Simulation summary

[ωB97X-D3(BJ)] the gas-phase silylation Pt(acac)2 + SiHCl3 → Pt(SiCl3)(acac) + Hacac, Hacac: acetylacetone (enol), acac: acetylacetonate: Pt–O bond distance (reacting bond, first reactant) = 1.99 Å, Mayer's bond order for the reacting platinum-oxygen bond in the first-listed reactant = 1.21, net charge on the Pt atom in reactant 1 by Hirshfeld partitioning = 0.34 e, length of the reacting H–Si bond in the second reactant = 1.47 Å, MBO(H–Si) for the reacting bond in the second reactant = 0.94